La_Hf in baddeleyite-type HfO₂ (charge +2, spin 3/2, about C1 symmetry, nucleus: O with 2 Hf at 2.05 to 2.22 Å, 1 O at 2.31 Å and 1 La at 2.35 Å, 5.96 Å from the atom with the most spin, mean of 2 alike) was studied in PBEsol on HSE06 geometries (remark: a lower, rearranged state exists), where its isotropic ¹⁷O HFCC equals -12.2 MHz, its oxygen-17 anisotropic hyperfine constant b, defined by A∥ = a + 2b equals -21.7 MHz, its nuclear quadrupole coupling constant of ¹⁷O equals -6.52 MHz and its spin density integrated over the atom's Voronoi cell equals 0.416 electrons.